{"formula": "ruthenium metal", "sg": "P63/mmc, #194", "case": "free-standing (10-10) slab, 0.7 nm thick,, 6-atomic-layer film at 300 K, current flow parallel to [0001], two Ru-terminated surfaces with a first interlayer distance of 0.78 Å as cleaved, 8.7 O adatoms per nm² in an ordered array on the upper one", "xc": "r2SCAN", "remark": "not checked against measurements; magnetic here, unlike the bulk, perhaps spuriously; functionals differ widely on its moments", "ballistic conductance per unit width at E − EF = -0.2 eV [G₀/nm]": 6.03, "ballistic conductance per unit width at E − EF = -0.1 eV [G₀/nm]": 6.63, "ballistic conductance per unit width at E − EF = +0.1 eV [G₀/nm]": 6.21, "ballistic conductance per unit width at E − EF = +0.2 eV [G₀/nm]": 6.55}
{"formula": "WO3(001) (monoclinic, clean surface)", "case": "ordered monolayer of the thiol C8H18S (R-SH → RS* + H*, R = octyl, H* on a surface anion), Γ = 1.84 molecules nm⁻², 1/cell", "xc": "r2SCAN+rVV10 on rev-vdW-DF2 geometries", "remark": "this kind of calculation missed its lab check; such changes were mostly too negative; protons moved, so the layer isn't quite the equation's product", "WF shift vs. uncoated substrate (flat-band vacuum-level step) [eV]": -1.22}